Q: What does r2SCAN+U give for K2CrCl4F in P4/mmm?
A: The largest site-resolved magnetic moment is 2.47 Bohr magnetons, the volume magnetization μ_0M is 0.00 T and the ferromagnetic stabilization energy relative to the lowest competing magnetic order is -13.3 meV per magnetic atom.

Q: What does PBEsol+DMFT at 600 K with a fixed double counting give for TiMnBe intermetallic in Imma (double counting: fixed, kelvin: 600)?
A: The magnetic-ion character at the poorer band edge in DMFT, set to 0 if gapless or if a wide band determines the gap is 0.0 %.

Q: What does r²SCAN give for Na2SiSe3 in C2?
A: The magnetization M is 0.00 μ_B/atom.

Q: What does r2SCAN+U give for Li2CoFe4O8 in P1?
A: The formation energy from the elements is -1.70 eV atom⁻¹.